DFT results

crystal & symmetry & theory & result \\
\hline
silver manganese fluoride (AgMnF₄) & P2₁/c & r²SCAN+SOC & MAE/V 0.33 MJ/m³; magnetocrystalline anisotropy energy 0.16 meV per magnetic atom; μ₀H_a 1.4 T; magnetic hardness parameter √(K/(μ₀M_s²)) 1.08; upper limit of the energy product 71 kJ/m³ \\
RhPt9Cu2 & P4/mmm & r²SCAN+SOC & MAE/V 2.14 MJ/m³; magnetocrystalline anisotropy energy 2.3 meV per magnetic atom \\
intermetallic MnFe₂Zn₆ & C2/m & r²SCAN+SOC & MAE/V 0.077 MJ/m³; magnetocrystalline anisotropy energy 0.019 meV per magnetic atom; μ₀H_a 0.23 T; magnetic hardness parameter √(K/(μ₀M_s²)) 0.37; upper limit of the energy product 110 kJ/m³ \\
Cr3N & C2221 & r²SCAN+SOC & MAE/V 0.39 MJ/m³; magnetocrystalline anisotropy energy 0.037 meV per magnetic atom \\